Calculated properties

| Compound | Symmetry | Method | Modulus of rigidity (G) [GPa] | Tensile modulus [GPa] |
|---|---|---|---|---|
| K3RaSrBi3S8 | R-3m | r2SCAN+rVV10 | 27 | 67 |
| triclinic Cs2S8O25 | P-1 | r2SCAN+rVV10 | 6 | 15 |
| tetragonal Ta2Pt | P4/nmm | r2SCAN meta-GGA | 78 | 210 |
| Ta3MoNi2 | Fmm2 | r2SCAN meta-GGA | 114 | 295 |
| TiTaV2O9I | P4/n | r2SCAN+rVV10 | 24 | 61 |
| Y3Ni | C2/m | r2SCAN meta-GGA | 24 | 63 |
| CsRh4GeSiAs | P4/nmm | r2SCAN meta-GGA | 36 | 89 |
| CoRuP2 | Pmn21 | r2SCAN meta-GGA | 107 | 274 |
| orthorhombic CoNiSi | Pnma | r2SCAN meta-GGA | 107 | 278 |
| cubic Na6SrBr8 | Fm-3m | r2SCAN+rVV10 | 12 | 30 |
| monoclinic Re5RuN2 | P2/m | r2SCAN meta-GGA | 210 | 535 |
| tetragonal W5Si3 (pentatungsten trisilicide) | P4/nmm | r2SCAN meta-GGA | 175 | 433 |
| monoclinic MnPd5Cd4 | P2/m | r2SCAN meta-GGA | 46 | 123 |
| monoclinic BeGaBr3 | P21/c | r2SCAN meta-GGA | 6 | 15 |
| PtSbAs | Pca21 | r2SCAN+rVV10 | 84 | 210 |
| orthorhombic NiO2 (nickel dioxide) | Pnma | r2SCAN+rVV10 | 78 | 195 |